DFT results

We ran the RPA on formation and cohesion (on r2SCAN's orbitals) on Sr6BiAl(BO3)6 [R-3] and found that its atomisation energy per atom within the random phase approximation (RPA) is 5.87 eV per atom and its ΔEf^RPA is -2.97 eV per atom.

We ran PBEsol+DMFT at 600 K with a fixed double counting on As1 Mn1 Ni1 [Pnma] and found that its magnetic-ion character at the poorer band edge in DMFT, set to 0 if gapless or if a wide band determines the gap is 0.00 % and its average long-lived magnetic moment of the Mn atoms from DMFT is 3.45 μ_B.

When Fe1 Ru2 Si1 [R-3m] is calculated with DFT (r2SCAN), the mean atomic volume is 12.7 Å3/atom.

When the (11-23) surface of Sr3V2O8 [R-3m] is calculated with r2SCAN+rVV10, the surface energy per unit area is 0.93 J m⁻².